Simulation summary

YAuSi (P63mc) / DFT-r2SCAN / electronic density of states near the Fermi level (within about 0.4 eV): 0.384 states/eV per atom
CaCr2B6 (#71) / DFT (LDA) / electronic density of states near the Fermi level (within about 0.4 eV): 0.439 states/eV per atom
Ti3Ni (#44), point defect Co(Ni), 1 out of 9 / DFT-HSE06 / electronic density of states near the Fermi level (within about 0.4 eV): 0.744 states/eV per atom
AmO2 (Fm-3m) / PBEsol+U (remark: doubtful) / electronic density of states near the Fermi level (within about 0.4 eV): 0.534 states/eV per atom / spin polarization ratio near the Fermi energy: 99.99 %
TaPtSSe3 (#156), point defect Sb(Se) (site 3 of 3), 1 out of 12 / rev-vdW-DF2 / electronic density of states near the Fermi level (within about 0.4 eV): 0.474 states/eV per atom
Ta2Rh5Ni (Pbam) / DFT-HSE06 / electronic density of states near the Fermi level (within about 0.4 eV): 0.472 states/eV per atom
H-phase Ti2AlC, point defect Pt(Al), 1 out of 8 / r2SCAN+SOC / electronic density of states near the Fermi level (within about 0.4 eV): 0.470 states/eV per atom
NbW2Mo5 (I4/mmm), neutral Mo-on-Nb antisite, 32-atom cell / DFT-HSE06 / electronic density of states near the Fermi level (within about 0.4 eV): 0.388 states/eV per atom
La4SnPTe2 (#10), point defect V(La)^{×} (next to 2 P, 1 Sn and 3 Te), 32-atom supercell / vdW-DF-cx / electronic density of states near the Fermi level (within about 0.4 eV): 0.308 states/eV per atom
TaPd6Al (P4/mmm), In substituting for Pd (next to 4 Al and 8 Pd), 1 in 24 / DFT-HSE06 / electronic density of states near the Fermi level (within about 0.4 eV): 0.351 states/eV per atom
TiTaMo4 (Cmmm), neutral Mo vacancy (site 2 of 2), 36-atom cell / r2SCAN+SOC / electronic density of states near the Fermi level (within about 0.4 eV): 0.700 states/eV per atom
TiNbMoCu (F-43m) / HISS / electronic density of states near the Fermi level (within about 0.4 eV): 0.671 states/eV per atom